| Formula | Symmetry | Theory | Remark | Result | experimental value |
|---|---|---|---|---|---|
| Cu2Cd3Br8 | C2/m | HSE | - | calculated minimum direct band gap 2.95 eV; calculated E_g (with SOC) 2.89 eV | - |
| Ba2LaFeO6 | Fm-3m | HSE | - | calculated minimum direct band gap 2.66 eV | - |
| orthorhombic Cd2PaPuO8 | Cmmm, #65 | HSE | - | calculated minimum direct band gap 2.58 eV | - |
| monoclinic C12H15BN2 | P21/m, #11 | HSE | - | calculated minimum direct band gap 4.09 eV; calculated E_g (with SOC) 3.99 eV | - |
| orthorhombic Fe2ScO2(BO3) | Pbam, #55 | r²SCAN+U | - | calculated minimum direct band gap 2.24 eV | - |
| C13H15N3O8 | P-1 | HSE | - | calculated minimum direct band gap 4.26 eV; calculated E_g (with SOC) 4.24 eV | - |
| Sr2LaSbO6 | R-3 | r²SCAN | - | calculated minimum direct band gap 4.90 eV; calculated E_g (with SOC) 4.63 eV | - |
| Fr2RbAsF6 | Fm-3m | r²SCAN | - | calculated minimum direct band gap 5.00 eV; calculated E_g (with SOC) 4.82 eV; calculated direct band gap with SOC 4.97 eV | - |
| monoclinic KCOF3 | P21/c, #14 | HSE | - | calculated minimum direct band gap 8.63 eV; calculated E_g (with SOC) 8.63 eV | - |
| monoclinic MgCl2·10H2O | C2/m, #12 | r²SCAN+rVV10 | - | calculated minimum direct band gap 5.61 eV | - |
| orthorhombic TlMoO2(PO4) | Fddd, #70 | HSE | - | calculated minimum direct band gap 3.91 eV; calculated E_g (with SOC) 3.82 eV; calculated direct band gap with SOC 3.89 eV | - |
| monoclinic Cs2P3Se6 | P21/c, #14 | HSE | - | calculated minimum direct band gap 2.27 eV; calculated E_g (with SOC) 2.18 eV | - |
| rhombohedral Rb4GeBr6 | R-3c, #167 | HSE | - | calculated minimum direct band gap 4.46 eV; calculated E_g (with SOC) 4.36 eV | - |
| tetragonal Cs4Ca3F10 | I4/mmm, #139 | HSE | - | calculated minimum direct band gap 8.51 eV; calculated E_g (with SOC) 8.41 eV | - |
| orthorhombic Y2CuScTe5 | Cmc21, #36 | HSE | - | calculated minimum direct band gap 0.53 eV; calculated E_g (with SOC) 0.43 eV; calculated direct band gap with SOC 0.43 eV | - |
| monoclinic KGd(CO3)2 | C2/c, #15 | HSE | - | calculated minimum direct band gap 6.15 eV | - |
| Pm6UO12 | R-3 | r²SCAN | 4f levels left out | calculated minimum direct band gap 2.05 eV; calculated E_g (with SOC) 1.88 eV; calculated direct band gap with SOC 1.90 eV | - |
| monoclinic Rb3Bi2InS6 | C2/m, #12 | r²SCAN+rVV10 | - | calculated minimum direct band gap 2.05 eV; calculated E_g (with SOC) 1.55 eV | - |
| MgGa2TeSe6 | C2/c | HSE | - | calculated minimum direct band gap 1.57 eV; calculated E_g (with SOC) 1.41 eV; calculated direct band gap with SOC 1.52 eV | - |
| orthorhombic K2AgP | Cmcm, #63 | HSE | - | calculated minimum direct band gap 1.95 eV; calculated E_g (with SOC) 1.82 eV | - |
| C11H13N3O3 | P-1 | HSE | - | calculated minimum direct band gap 5.01 eV; calculated E_g (with SOC) 5.01 eV | - |
| orthorhombic FeCl2F2 | Cmmm, #65 | HSE | - | calculated minimum direct band gap 1.82 eV | - |
| cubic Pb2Hg4O(NO3)6 | Fd-3m, #227 | HSE | - | calculated minimum direct band gap 3.50 eV; calculated E_g (with SOC) 3.48 eV; calculated direct band gap with SOC 3.48 eV | - |
| monoclinic AgAsS2 | P21, #4 | HSE | - | calculated minimum direct band gap 1.96 eV; calculated E_g (with SOC) 1.71 eV | AgAsS2 (phase not stated): smallest direct gap 2.14 eV (293 K, photoconductivity spectral maximum), band gap 2.08 eV (295 K, indirect, polarization perpendicular to crystal axis, indirect absorption edge) |